DFT results

With PBEsol, we obtain for HfTi3N in Amm2, no. 38 a cell volume per atom of 15.2 Å³ per atom.